Calculated properties

At the HSE06 level, substitutional carbon (C_O) near the interface in an amorphous Al2O3-on-InGaZn4O7 stack, both layers amorphous (d_int = 6.6 Å (in a-InGaZn4O7, from interface #1)) (remark: one site in one model; the glass itself may hold the carrier; a nearby site is lower; a lower state of another sort isn't counted; includes a wider rearrangement of the stack; an unsure charge correction; this method missed its lab check) shows a +6/+4 CTL referenced to the VBM of amorphous InGaZn4O7 of 1.95 eV.
According to TASK, a missing nitrogen atom with 2 added fluorine atoms near the GaN(1-100)/SiO2 interface (d_int = 0.5 Å (in GaN, from interface #1)) (remark: one site in one model; its depth differs with its charge; the same calculation in HSE06 missed its lab check) has a thermodynamic charge transition level ε(+1/-1) referenced to the GaN valence band maximum of 2.52 eV.
At the BEEF-vdW on rev-vdW-DF2 geometries level, an ordered monolayer of the silanetriol C10H7F17O3Si (O-H* + R-Si(OH)3 → O-Si(OH)2R* + H2O, R = 1H,1H,2H,2H-perfluorodecyl) on hydroxylated wurtzite ZnO(0001), with 5.6 bridging OH per nm² (remark: not checked against measurements; the polar slab has an unscreened field; the silanes aren't cross-linked; a small difference, which magnifies errors; at one density or more, protons moved, so the layer isn't quite the equation's product; at one density or more, includes a rearrangement of the surface) shows a grafting energy per additional molecule between grafting densities of 2.22 and 2.77 nm⁻² (negative = favourable) of -4.2 eV and a grafting energy per additional molecule between grafting densities of 2.77 and 3.70 nm⁻² (negative = favourable) of -0.3 eV.
According to PBEsol ΔSCF on r2SCAN+rVV10 geometries, a surface Zr atom (bonded to 6 O, and to F of the adsorbate; 1.6 Å below the adsorbate-free surface's top heavy atom) beside intact adsorbed XeF2 on (-111)-oriented monoclinic ZrO2 after surface hydroxylation (4.5 × 10¹⁴ OH/cm² in bridging sites) (at a coverage of 0.75/nm²) (remark: its lab check passed, but had no case like this; at best metastable, as a reacted form is lower; less sure for a transition metal in a compound) has a Zr 3d5/2 core-level shift with respect to the substrate line of -0.13 eV.